Simulation summary

## decomposition of adsorbed Rh(CH$_{2}$CHCH$_{2}$)$_{3}$ to adsorbed Rh(CH$_{2}$CHCH$_{2}$)$_{2}$ and adsorbed CH$_{2}$CHCH$_{2}$ on Rh(111) with 5.1 preadsorbed H atoms per nm², 1.57 nm² cell
RPBE//rev-vdW-DF2 results
remark: DFT didn't follow the whole path
energy of the transition state relative to the gas-phase reactant: 0.29 eV

## HCOOH(ads) → HCO(ads) + OH(ads) on Mo(321) at an acac precoverage of 1.8 nm⁻², 1.67 nm² cell, acac: acetylacetonate
rev-vdW-DF2 results
remark: this method missed its lab check on clean surfaces' barriers; the layer has a lower arrangement that the search missed; any barrier to entering the layer is left out
energy of the transition state relative to the gas-phase reactant: -1.49 eV

## N$_{2}$H$_{4}$(ads) → NH$_{2}$NH(ads) + H(ads) on Ru(10$\bar{1}$5) with 2.2 nm⁻² of preadsorbed trimethylenemethane, 1.35 nm² cell, tmm: trimethylenemethane
rev-vdW-DF2 results
remark: this method missed its lab check on clean surfaces' barriers; the layer has a lower arrangement that the search missed; counts from the reactant's rearranged layer; the search may have missed a lower arrangement of the layer; any barrier to entering the layer is left out
energy of the transition state relative to the gas-phase reactant: -1.21 eV

## Ir(acac)3* -> Ir(acac)2* + acac* on Ir(111), CH$_{3}$ precoverage 3.7 per nm², 1.61 nm² cell, acac: acetylacetonate
rev-vdW-DF2 results
remark: this method missed its lab check on clean surfaces' barriers; any barrier to entering the layer is left out; DFT didn't follow the whole path
energy of the transition state relative to the gas-phase reactant: -0.06 eV